Simulation summary

## VCoAs [Pnma]
a learned potential, on slabs that it relaxed and DFT didn't results
weighted surface energy ⟨γ⟩ from the Wulff construction (slabs optimised with an ML potential, not with DFT): 2.06 J/m2
area fraction of the dominant facet family in the Wulff shape (MLIP-relaxed slabs, no DFT relaxation): 33 %
flatness of the Wulff construction from slabs optimized with a machine-learned interatomic potential and not with DFT: 1.04
Wulff shape elongation (MLIP-relaxed slabs, no DFT relaxation): 1.06
Wulff shape sphericity (MLIP-relaxed slabs, no DFT relaxation): 0.95

## PbS [P21/c]
a learned potential, on slabs that it relaxed and DFT didn't results
weighted surface energy ⟨γ⟩ from the Wulff construction (slabs optimised with an ML potential, not with DFT): 0.33 J/m2
area fraction of the dominant facet family in the Wulff shape (MLIP-relaxed slabs, no DFT relaxation): 44 %
flatness of the Wulff construction from slabs optimized with a machine-learned interatomic potential and not with DFT: 1.76
Wulff shape elongation (MLIP-relaxed slabs, no DFT relaxation): 1.03
Wulff shape sphericity (MLIP-relaxed slabs, no DFT relaxation): 0.87

## Hg₁₅Se₂ [No. 164]
a learned potential, on slabs that it relaxed and DFT didn't results
weighted surface energy ⟨γ⟩ from the Wulff construction (slabs optimised with an ML potential, not with DFT): 0.39 J/m2
area fraction of the dominant facet family in the Wulff shape (MLIP-relaxed slabs, no DFT relaxation): 36 %
flatness of the Wulff construction from slabs optimized with a machine-learned interatomic potential and not with DFT: 1.07
Wulff shape elongation (MLIP-relaxed slabs, no DFT relaxation): 1
Wulff shape sphericity (MLIP-relaxed slabs, no DFT relaxation): 0.95

## c-Zr₃N₄
a learned potential, on slabs that it relaxed and DFT didn't results
weighted surface energy ⟨γ⟩ from the Wulff construction (slabs optimised with an ML potential, not with DFT): 2.52 J/m2
area fraction of the dominant facet family in the Wulff shape (MLIP-relaxed slabs, no DFT relaxation): 79 %
flatness of the Wulff construction from slabs optimized with a machine-learned interatomic potential and not with DFT: 1
Wulff shape elongation (MLIP-relaxed slabs, no DFT relaxation): 1
Wulff shape sphericity (MLIP-relaxed slabs, no DFT relaxation): 0.98